First-principles data

Measurements on In2Te3 (α, F-43m) find a band gap of 1.2 eV (0 K). rVV10 predicts that In2Te3 (No. 1) has a calculated band gap of 0.00 eV.
HSE predicts that SrCa3Cu2Sb2 (No. 115) has a calculated band gap of 0.17 eV.
HSE gives a RhGa3(100) slab (No. 136) (12.9 Å film) a calculated band gap of 0.00 eV.
GGA-PBEsol predicts that Pt3Zn2 (R-3m) has a calculated band gap of 0.00 eV.
HISS gives BaCuAs (No. 109) a calculated band gap of 0.98 eV.
SG4 gives Ac2Cu2O5 (No. 12) a calculated band gap of 0.00 eV.
HSEsol gives a Ca3HfZr2N6(100) slab (No. 12) (7.0 Å film) a calculated band gap of 1.70 eV.
HSE predicts that an YScCS(11-20) slab (No. 186) (7.1 Å film) has a calculated band gap of 1.66 eV.
PBEsol+SOC gives the (010) surface of MnFe3Co2 (Cmmm) (6.0 Å film) a calculated band gap of 0.00 eV.
r2SCAN+SOC predicts that a CsRbBr2F2(100) slab (No. 107) (8.3 Å film) has a calculated band gap of 2.05 eV.
HSEsol gives In4Al5GaAs8Bi2 (No. 5) a calculated band gap of 0.63 eV.
HSE gives an YZrN2(11-20) slab (No. 166) (13.2 Å film) a calculated band gap of 0.00 eV.
rev-vdW-DF2 predicts that a Mg4ScSe5(001) slab (No. 139) (13.7 Å film) has a calculated band gap of 0.00 eV.
HSE predicts that IrBiP (P21/c) has a calculated band gap of 0.41 eV.
BLYP predicts that Au2Bi2O2SeS (No. 74) has a calculated band gap of 0.00 eV.
SCAN+rVV10 gives CdSiPAs (No. 9) a calculated band gap of 1.42 eV.